Cr2Ru5Rh5 (P4mm) (P4mm order with 62% unlike pairs) was studied in v2-sregTM, where its near-Fermi-level density of states (DOS, window half-width ≈ 0.4 eV) equals 1.135 states/eV per atom.

VPb2 (P6222) was studied in r2SCAN+rVV10 (remark: not the ground state), where its computed VBM–CBM gap equals 0.00 eV.

Au3InSnBi (R3) was studied in DFT-PBEsol, where its near-Fermi-level density of states (DOS, window half-width ≈ 0.2 eV) equals 0.417 states/eV per atom.

Cr₂NbVO₈ (Pmmm, no. 47) (using the Ti₂NbVO₈ cell parameters) was studied in DFT (LDA), where its near-Fermi-level density of states (DOS, window half-width ≈ 0.4 eV) equals 0.396 states/eV per atom, its degree of spin polarisation around E_F equals 82.01 % and its highest spin moment of any atom equals 2.362 μ_B.